IrPtSi2(010) (space group P21/m, #11), 3.6 Å film by DFT (r2SCAN) → density of states within about 0.2 eV of the Fermi level 0.471 states/eV per atom
TaWN2 (space group P3m1), (11-20) surface, 4.5 Å film by DFT (PBEsol) → density of states within about 0.2 eV of the Fermi level 0.374 states/eV per atom
BaAgBi (space group P63/mmc, #194), neutral H interstitial defect, 24-atom cell by DFT (PBEsol) → theoretical gap between filled and empty levels 0.000 eV
Mg2ZnO3 (space group P-6m2, #187), Cu-for-Mg substitution (site 2 of 3), 8.33% Cu by DFT-LDA (remark: doubtful) → net spin moment of the cell 0.000 μB, largest spin moment on one atom 0.000 μB
Pb3Se2Te(010) (space group C2/m, #12), 20.2 Å film by WC (remark: doubtful: it includes the strain energy of another functional's geometry) → surface energy 0.42 J/m2
WAs (space group P63mc) by DFT (PBE) → formation energy 0.47 eV/atom
Mg2CdZnO4 (space group Pm), Bi substituting for Mg (site 2 of 2), 25% Bi by DFT (PBEsol) → lattice constant a 5.398 Å, lattice constant b 3.436 Å, lattice constant c 6.039 Å, mean distance from the doped site to its 4 nearest neighbours 2.260 Å, change in volume per atom 8.589 %
Pt3S2Se4 (space group Cm, #8) by DFT (PBE) (remark: doubtful: it includes the strain energy of another functional's geometry) → formation energy -0.31 eV/atom